O-vacancy defect near the interface of an amorphous La₂O₃ film on amorphous SiO₂, 1.8 Å into the amorphous La2O3 from interface 1, at a site bonded to 4 La by DFT (r2SCAN) (remark: one site in one model; the glass itself may hold the carrier; a lower electronic state wasn't relaxed; the defect moves or rebonds away from this site; not converged with the cell's size; a lower structure may be missing; the same calculation in HSE06 missed its lab check) => trap energy E_T − E_V for the +2/0 transition, with respect to the a-La₂O₃ valence band 3.63 eV